Calculated properties

HSE06 gives a W-site Mn next to a Se-site O in an unsupported 2H-WSe2 monolayer (remark: such sites, shapes and spins missed their lab check) a d(O–W) to the nearest neighbour at q = 0 of 1.99 angstrom, a net atomic charge of O from Bader analysis, charge state 0 of -1.17 e, a d(Mn–O) to the nearest neighbour at q = -1 of 2.22 angstrom, a net atomic charge of Mn from Bader analysis, charge state -1 of 1.13 e, a d(O–W) to the nearest neighbour at q = -1 of 1.99 angstrom and a net atomic charge of O from Bader analysis, charge state -1 of -1.18 e.